Calculated properties

formula & symmetry & theory & formation energy from the elements [eV atom⁻¹] \\
\hline
MgYAl4 & P-3m1 & DFT (r2SCAN) & -0.30 \\
MgAg2SnTe3Se & Cm & DFT (PBEsol) & -0.30 \\